Computed values

We ran PBEsol on KH2PO3Te (space group Cm) and found that its minimum optical phonon frequency ω$_{min}$ at the Γ point (imaginary modes negative) is 69.30 cm^-1, its average electronic part of the relative permittivity is 3.345 and its static refractive index n(0) averaged over directions is 1.829.